Calculated properties

Task: estimate the DD-PBE0 on HSE06 geometries result for F on C's site next to interstitial N in 4H-SiC (space group P63mc) (4H polytype, charge +1, spin 1/2, on the hexagonal site of C, about Cs symmetry, nucleus: Si with 3 C at 1.85 to 1.89 Å and 1 N at 1.86 Å, 1.86 Å from the atom with the most spin, mean of 2 alike) (remark: a lower, rearranged state exists).
Answer: local spin population from Voronoi analysis -0.002 electrons

Q: What does r²SCAN give for polar orthorhombic (Pca21) Hf0.5Zr0.5O2 with Gd on 6.25% of the cation sites and F on 3.12% of the anion sites (stress-free, one quasi-random Hf15Zr15Gd2O62F2 cell, uniform polarization reversal with the polar and spacer layers swapping roles) (remark: the same calculation in r2SCAN+rVV10 missed its lab check; real films switch at far lower fields)?
A: The theoretical intrinsic coercivity from the steepest slope of the polarization-reversal path, forward is 13.0 MV/cm and the backward-switching intrinsic E_c, from the steepest gradient of the energy–polarization path is 8.2 MV/cm.

Q: What does optB88-vdW//rev-vdW-DF2 give for the reaction Ti(CH3NCH2)* → Ti* + CH3NCH2* on Si-terminated C49-TiSi2(021) (axes a < c < b) (remark: the same calculation in rev-vdW-DF2 missed its lab check; the surface itself rearranges)?
A: The forward activation barrier from the adsorbed reactant is 1.19 eV.

Q: What does optB88-vdW//rev-vdW-DF2 give for the reaction CH3C(CH3)N* → CH3C(CH2)N* + H* on Al-terminated Al3Ta(110) (remark: the same calculation in rev-vdW-DF2 missed its lab check)?
A: The forward activation barrier from the adsorbed reactant is 1.05 eV.

Task: estimate the rev-vdW-DF2//r2SCAN+rVV10 result for the reaction iPrOH → C3H7O* + H* (by C-H scission; iPrOH = isopropanol) on clean Mo(110) (1.12 nm² surface unit cell) (remark: not checked against measurements).
Answer: adsorbed-product state energy with respect to the isolated reactants (with annealing of the surface) -1.56 eV

Q: What does HSE06 on r2SCAN geometries give for a Zn atom (bonded to 4 O; 3.59 Å from the defect) at interstitial H (charge -1; as a hydroxyl; nearest metals Ga at 2.5 Å, In at 2.6 Å, In at 2.8 Å, In at 2.8 Å and In at 3.1 Å) in amorphous InGaZnO4 of low density (5.24 g/cm³) (remark: such values missed their lab check; a learned potential made the glass; metals trap two of the electrons, and in HSE06 such forms are almost never as stable as charge +1)?
A: The ⁶⁷Zn quadrupole coupling C_Q (eQV_zz/h) is -23.4 MHz.

Q: What does r2SCAN+rVV10 give for a shorted capacitor of polar (Pca21) HfO2 (001) between Ta-ended TaC(111) electrodes (8 cation planes thick, rock-salt TaC strained to fit the film, abrupt single-domain model, polarization counted from cubic fluorite, planes counted from the interface that the polarization points away from) (remark: not checked against measurements)?
A: The DOS at the Fermi level in cation layer 1 is 0.31 per eV per cation, the DOS at the Fermi level in cation layer 2 is 0.011 per eV per cation, the DOS at the Fermi level in cation layer 3 is 0.00061 per eV per cation, the DOS at the Fermi level in cation layer 4 is 5.4e-05 per eV per cation, the DOS at the Fermi level in cation layer 5 is 6.3e-05 per eV per cation and the DOS at the Fermi level in cation layer 6 is 0.00092 per eV per cation.

Q: What does r2SCAN + harmonic transition-state theory give for a Si dangling bond back-bonded to three Si atoms near the Si2N2O/Si(001) interface (1.0 Å into the Si from interface 2, total charge +1, reaction: Si-H → bare Si + H in a nearby bond) (remark: one path at one site in one model; the products have a lower arrangement; only H's modes are counted; no tunnelling; the same calculation in HSE06 missed its lab check)?
A: The factor by which the reverse reaction is faster with hydrogen than with deuterium at 125 °C is 1.8 and the factor by which the reverse reaction is faster with hydrogen than with deuterium at 400 °C is 1.6.

Task: estimate the r2SCAN-D4//ωB97X-D3(BJ) result for the gas-phase DEA channel FeI2(CO) + e⁻ → FeI2⁻ + CO (remark: not checked against measurements).
Answer: minimum energy thermochemically required for the reaction at 0 K -1.47 eV

Q: What does rev-vdW-DF2 give for the reaction AlH3(N(CH3)3)* → AlH3* + N(CH3)3* on Al-terminated θ-CuAl2(001) (remark: this method missed its lab check)?
A: The forward activation barrier from the adsorbed reactant is 0.82 eV and the E_TS − E(gas-phase reactant) is -0.93 eV.

Q: What does optB88-vdW//rev-vdW-DF2 give for the reaction C2H5* → CH3CH* + H* on Rh(111) (remark: the same calculation in rev-vdW-DF2 missed its lab check)?
A: The forward activation barrier from the adsorbed reactant is 0.41 eV.

Task: estimate the B2GP-PLYP-D3(BJ)//ωB97X-D3(BJ) result for gaseous PtCl4⁺ (doublet, rearranged, cation of: platinum tetrachloride) (remark: a ground state's spin is unsure).
Answer: quartet–doublet electronic energy gap (E_Q − E_D) 0.11 eV

Task: estimate the LAK on r2SCAN geometries result for an O atom (bonded to 3 In; 2.81 Å from the defect) at interstitial H (charge -1; as H on metal; nearest metals In at 1.9 Å, In at 2.0 Å, In at 2.8 Å, In at 2.8 Å and In at 3.3 Å) in In2O3 (amorphous) (remark: such values missed their lab check; a learned potential made the glass; usually not the lowest form at this charge).
Answer: ¹⁷O QCC (C_Q) 3.34 MHz

Task: estimate the transition-state theory on HSE06-D3(BJ)//r2SCAN+rVV10 result for the etch step (*O)2Si(OH)2 + HCl(g) → (*O)SiCl(OH)2 + *OH (HCl breaking the Si-O back bond) on hydroxylated α-quartz SiO2(0001) with 9.7 geminal silanols per nm² (surface unit cell of 1.44 nm²) (remark: r2SCAN+rVV10 missed its lab check on barriers).
Answer: log10 of the rate of passing over the activation barrier in s⁻¹ per available site, gas reactant at 1 Torr, 25 °C -25.2, log10 of the rate of passing over the activation barrier in s⁻¹ per available site, gas reactant at 1 Torr, 250 °C -13.5, log10 of the rate of passing over the activation barrier in s⁻¹ per available site, gas reactant at 1 Torr, 600 °C -7.1, log10(k/s⁻¹) from the adsorbed state at 25 °C -19.5 and log10(k/s⁻¹) from the adsorbed state at 250 °C -6.3

Task: estimate the r2SCAN on r2SCAN+rVV10 geometries result for a complex of Mg-for-Ga and Hf-for-Ga substitutions at a (10-10)-plane 180° domain wall in the wurtzite phase of GaN (zigzag inversion domain boundary IDB*, charge state 0, defect at fractional coordinates (0.333, 0.667, 0) and (-0.333, 0.333, -0.5) of the non-polar parent cell, one defect per 99 Å² of wall) (remark: not checked against measurements).
Answer: magnitude of the defect energy difference between the two domains 0.022 eV

Q: What does r2SCAN-D4/SMD//B3LYP-D4 give for the aqueous cleavage of the Si-O bond of Si(CH3)(OH)2-OSiH3 (a cluster model of a low-k organosilicate) by NH2OH (by its O) (3 further explicit waters, etchant at 1 mol/L, associative path) (remark: this method missed its lab check; the change with temperature is unreliable)?
A: The log10 k (Eyring, per bond, k in s⁻¹, 80 °C, 1 M etchant) is -1.5.

Q: What does GGA-PBEsol give for rutile TiO2 with 1 Zr for Ti in 8 formula units ((001) film at +2% biaxial strain, space group P1, the ideal rutile cell's axes a ≤ b, single domain at 0 K and fixed strain) (remark: the same calculation in r2SCAN+rVV10 missed its lab check; functionals disagree on how polar it is; the cell is polar, so this may be a frozen ferroelectric's response; undoped rutile TiO2 comes out much too soft)?
A: The out-of-plane dielectric constant between fields of ±1 MV/cm is 200, the out-of-plane induced polarization at 1 MV/cm (stiffer sense) is 17.24 μC cm⁻² and the energy density ∫E dP on charging to 1 MV/cm in the stiffer of the two out-of-plane directions is 8.37 J/cm³.

Task: estimate the scalar-relativistic PBE0 result for the Sb–Cs pair (neutral atoms, isolated) (CM-frame energies, classical scattering off the repulsive wall of the lowest electronic state found) (remark: not checked against measurements).
Answer: momentum-transport cross section for collisions at 100 eV 6.27 Å², momentum-transport cross section for collisions at 300 eV 3.89 Å², momentum-transport cross section for collisions at 1000 eV 2.16 Å² and momentum-transport cross section for collisions at 3000 eV 1.14 Å²

Task: estimate the LAK on r2SCAN geometries result for an O atom (neighbours Ga at 1.96 Å (which has 4 O), Ga at 1.96 Å (5 O), Ga at 2.01 Å (5 O), Ga at 2.12 Å (4 O); 2.38 Å from the defect) at an O vacancy (charge +1; the missing O was bonded to 2 Ga and 1 Zn; nearest metals Ga at 1.6 Å, Ga at 1.7 Å, Zn at 2.2 Å, Ga at 2.9 Å and Ga at 3.2 Å) in amorphous gallium zinc oxide with an atomic Ga:Zn ratio of 5:1 (remark: not checked against measurements; a learned potential made the glass; this form is never the stable one in HSE06).
Answer: ¹⁷O isotropic hfcc -157 MHz, principal ¹⁷O hyperfine coupling constant of smallest magnitude -136 MHz, ¹⁷O hyperfine coupling A_yy (intermediate-magnitude principal value) -136 MHz and ¹⁷O hyperfine coupling A_zz (largest-magnitude principal value) -198 MHz

Q: What does LAK on r2SCAN geometries give for an In atom (neighbours O at 2.06, 2.09, 2.10, 2.10 and 2.32 Å; nearest metal Zn at 2.85 Å; 2.62 Å from the defect) at interstitial H (charge 0; as H on metal; nearest metals Zn at 2.2 Å, In at 2.5 Å, In at 2.6 Å, In at 2.9 Å and Zn at 3.0 Å) in amorphous indium zinc oxide with an atomic In:Zn ratio of 1:2 (remark: a learned potential made the glass; the structure isn't a minimum in HSE06; this form is never the stable one in HSE06)?
A: The N_s↑ − N_s↓ in the atom's PAW sphere is -0.003 electrons, the p component of the local spin magnetization in the PAW sphere is -0.004 electrons and the l = 2 spin population in the atom's PAW augmentation sphere is 0.001 electrons.

Task: estimate the transition-state theory on rev-vdW-DF2//r2SCAN+rVV10 result for the reaction C5H7O2* + H* → Hacac at a full inhibitor layer of acetylacetone (enol) (bound by Hacac + OH* → C5H7O2* + H2O; 3.1 per nm²) on amorphous Ta2O5 with 4.7 OH per nm² (1.27 nm² cell) (remark: r2SCAN+rVV10 missed its lab check on layers' densities and losses; a higher saddle may lie on the way; one patch of a glass that a learned potential made; other bonds change too; the loss may only thin the layer; the slab has a lower form).
Answer: base-10 logarithm of the per-site net rate in s⁻¹ at 150 °C, assuming no competing reactions 0.4, base-10 logarithm of the per-site net rate in s⁻¹ at 250 °C, assuming no competing reactions 3.0, base-10 logarithm of the per-site net rate in s⁻¹ at 350 °C, assuming no competing reactions 4.7 and base-10 logarithm of the per-site net rate in s⁻¹ at 450 °C, assuming no competing reactions 6.0

Task: estimate the r2SCAN molecular dynamics result for one impact of a neutral 6.8 eV Xe atom on clean Pt(111) (incident axis tilted 45° from the surface normal, two top-layer Pt atoms 1.61 and 1.20 Å off axis, slab T = 0 K, depth from the top host atom (+ below, − above)) (remark: one trajectory, not a mean).
Answer: kinetic energy of the target slab 1.3 fs into the simulation 0.00 eV, kinetic energy of the target slab 24 fs into the simulation 0.00 eV, kinetic energy of the target slab 44.4 fs into the simulation 0.00 eV, kinetic energy of the target slab 64.8 fs into the simulation 0.00 eV, kinetic energy of the target slab 85.6 fs into the simulation 0.02 eV and kinetic energy of the target slab 103.6 fs into the simulation 0.20 eV

Q: What does r2SCAN+rVV10 give for t-ZrO2 (space group P42/nmc) with 6.25% Ce placed in adjacent cation planes in turn, the planes perpendicular to b of the polar phase (Zr30Ce2O64 periodic cell, no epitaxial constraint, relaxed lattice) (remark: not checked against measurements)?
A: The theoretical E_g (counting any defect levels) is 2.8 eV.

Q: What does r2SCAN + Boltzmann transport with a constant mean free path give for monoclinic CoSb2 (space group P21/c) (r2SCAN structure, axes b < a < c) (remark: not checked against measurements)?
A: The orbital MR (B ⊥ I, Bλ = 100 T nm, three-axis average) is 2.9 %, the orbital MR (B ⊥ I, Bλ = 1000 T nm, three-axis average) is 140 %, the longitudinal orbital MR ratio [ρ(B) − ρ(0)]/ρ(0) at Bℓ = 100 T nm, three-axis mean is 0.89 % and the longitudinal orbital MR ratio [ρ(B) − ρ(0)]/ρ(0) at Bℓ = 1000 T nm, three-axis mean is 19 %.